DFT results

OZn, silver-nitrogen pair (Ag_Zn–N_O), charge +1, spin 1/2, about Cs symmetry, nucleus: Ag with 1 N at 2.12 Å, 2 O at 2.32 to 2.33 Å and 1 Zn at 2.71 Å, part of the defect, 2.12 Å from the atom with the most spin; r2SCAN on HSE06 geometries (remark: transition-metal guests' couplings missed their lab check; this charge is never the stable one; the ground state is unsure; the orbital term is left out, and may be large); b(¹⁰⁷Ag) (A∥ = a + 2b): 8.09 MHz
AlN, silver atom occupying an aluminum lattice site, charge +1, spin 3/2, about C3v symmetry, nucleus: Ag with 4 N at 2.12 to 2.13 Å, part of the defect and with the most spin; HSE06 (remark: transition-metal guests' couplings missed their lab check; the orbital term is left out, and may be large); b(¹⁰⁷Ag) (A∥ = a + 2b): 0.60 MHz